Simulation summary

monoclinic Pd₂CuO₅ (space group C2/c, monoclinic) | r2SCAN meta-GGA | VB1–VB2 splitting in the spin channel of the VBM: 0.11 eV
TlAgMgF6 (space group P42nm) | r2SCAN meta-GGA | nearest-neighbour bond length d(Mg–F): 1.99 Å | nearest-neighbour bond length d(Tl–F): 2.17 Å | nearest-neighbour bond length d(Ag–F): 2.34 Å